With LDA, we obtain for Hf₂SSe₉Zr₃ [No. 8] (remark: doubtful: it includes the strain energy of another functional's geometry) a ΔE_mix vs. Cm Hf₅SSe₉ and Cm Zr₅SSe₉ of -0.890 meV atom⁻¹.